Calculated properties

Compound  Symmetry  Theory  Bulk modulus B0 [GPa]
RbLaS2  R-3m  PBEsol  41